First-principles data

* tetragonal IrPtRh₂Ni₂Al₆ (space group I4mm): PBEsol (remark: doubtful: the average over energy may be far from the value at the Fermi level itself, and can even change the other way) density of electronic states g(E) within roughly 0.4 eV on either side of the Fermi level 0.382 states/eV per atom